* ordered TiIn₀.₈Ga₀.₂ in P4/mmm: PET-OMat-S (machine-learned potential) shear modulus (VRH average) 52.24 GPa, isotropic Young's modulus in the Voigt–Reuss–Hill (VRH) scheme 132.5 GPa, elastic constant C11 162.3 GPa, elastic constant C12 53.67 GPa, elastic constant C13 70.93 GPa, elastic constant C33 140.5 GPa
* ordered ZrRhGa₀.₅Al₀.₅ in P6̄m2: MACE-MPA-0 (machine-learned potential) shear modulus (VRH average) 41.45 GPa, isotropic Young's modulus in the Voigt–Reuss–Hill (VRH) scheme 113.4 GPa, elastic constant C11 247.5 GPa, elastic constant C12 148.0 GPa, elastic constant C13 100.0 GPa, elastic constant C33 159.1 GPa
* C₂₈H₁₄I₂N₄ in P1̄: PET-MAD-S 1.6+D3(BJ) (machine-learned potential) (remark: doubtful: it relaxed to a cell whose proportions differ from the given one's by over 8%) shear modulus (VRH average) 4.78 GPa, isotropic Young's modulus in the Voigt–Reuss–Hill (VRH) scheme 12.56 GPa, Hill-averaged Poisson ratio 0.313
* ordered Cd₀.₆₂₅Hg₀.₃₇₅S in P3m1: Stillinger-Weber (force field) shear modulus (VRH average) 34.27 GPa, isotropic Young's modulus in the Voigt–Reuss–Hill (VRH) scheme 87.20 GPa, elastic constant C11 112.0 GPa, elastic constant C12 41.17 GPa, elastic constant C13 37.65 GPa, elastic constant C33 117.2 GPa
* ZrVCu2Ge4 in P4mm: PET-OMat-S (machine-learned potential) shear modulus (VRH average) 61.55 GPa, isotropic Young's modulus in the Voigt–Reuss–Hill (VRH) scheme 157.8 GPa, elastic constant C11 192.7 GPa, elastic constant C12 103.5 GPa, elastic constant C13 87.29 GPa, elastic constant C33 156.3 GPa
* AgLaO₂ in R3̄m: SevenNet-0 (machine-learned potential) shear modulus (VRH average) 22.45 GPa, isotropic Young's modulus in the Voigt–Reuss–Hill (VRH) scheme 61.97 GPa, elastic constant C11 129.0 GPa, elastic constant C12 62.13 GPa, elastic constant C13 58.58 GPa, elastic constant C33 163.0 GPa
* Nb₃BC₃ in Imm2: PET-OMat-S (machine-learned potential) shear modulus (VRH average) 113.9 GPa, isotropic Young's modulus in the Voigt–Reuss–Hill (VRH) scheme 299.7 GPa, Hill-averaged Poisson ratio 0.315, aggregate compressional wave velocity VP 7.675 km s⁻¹, polycrystalline transverse sound velocity 3.988 km s⁻¹, Debye characteristic temperature from elastic data 601.5 K
* Ta4Pd in Fmmm: EAM (force field) (remark: doubtful: it relaxed to a cell whose proportions differ from the given one's by over 8%) shear modulus (VRH average) 55.37 GPa, isotropic Young's modulus in the Voigt–Reuss–Hill (VRH) scheme 150.6 GPa, Hill-averaged Poisson ratio 0.360, aggregate compressional wave velocity VP 4.031 km s⁻¹, polycrystalline transverse sound velocity 1.886 km s⁻¹, Debye characteristic temperature from elastic data 242.5 K